With r²SCAN ΔSCF on r²SCAN+rVV10 geometries, we obtain for a surface Zn atom (bonded to 3 O, and to O of the adsorbate; level with the adsorbate-free surface's top heavy atom) beside the adsorbed product of the step AlMe2(OiPr) → AlMe(OiPr)* + Me* on clean wurtzite ZnO(10-10) (coverage 0.75 per nm²) (remark: its lab check passed, but had no case like this; its calibration, in a metal, may not carry over; the product may have lower forms) a Zn 2p3/2 core ionization energy (relative to the vacuum level of the surface with no adsorbate, calibrated using one experimental peak) of 1026.23 eV.